First-principles data

HgInVI6 (P312) was studied in r2SCAN+U+rVV10, where its minimum V–I interatomic distance equals 2.86 Å, its minimum In–I interatomic distance equals 2.93 Å and its minimum Hg–I interatomic distance equals 3.21 Å.
Np1 Rb2 Sb1 Te4 (P2/m, monoclinic) was studied in r2SCAN+rVV10, where its minimum Sb–Te interatomic distance equals 3.12 Å, its minimum Np–Te interatomic distance equals 3.16 Å and its minimum Rb–Te interatomic distance equals 3.61 Å.
Within r2SCAN+rVV10, C16H10CoN12 (C2/m, monoclinic) is found to have a minimum N–H interatomic distance of 1.03 Å, a minimum C–H interatomic distance of 1.08 Å, a minimum C–N interatomic distance of 1.16 Å, a dNN(N–N) of 1.30 Å and a minimum Co–N interatomic distance of 2.07 Å.
Si1 Te2 Ti6 (P-62m, hexagonal) was studied in r2SCAN, where its minimum Ti–Si interatomic distance equals 2.50 Å and its minimum Ti–Te interatomic distance equals 2.76 Å.
Within r2SCAN, Cu3 Hf1 S4 (Amm2, orthorhombic) is found to have a minimum Cu–S interatomic distance of 2.24 Å and a minimum Hf–S interatomic distance of 2.49 Å.
Cr1 Mg1 Mn1 S4 (C2/c, monoclinic) was studied in r2SCAN, where its minimum Mn–S interatomic distance equals 2.35 Å, its minimum Cr–S interatomic distance equals 2.41 Å and its minimum Mg–S interatomic distance equals 2.41 Å.
Within r2SCAN, Al1 Cr2 Fe1 (Immm, orthorhombic) is found to have a dNN(Cr–Cr) of 2.48 Å and a minimum Fe–Al interatomic distance of 2.48 Å.
As3 Rh4 Sc1 Sr2 (P-4m2, tetragonal) was studied in r2SCAN, where its minimum Rh–As interatomic distance equals 2.47 Å, its minimum Sc–Rh interatomic distance equals 2.62 Å and its minimum Sr–As interatomic distance equals 3.19 Å.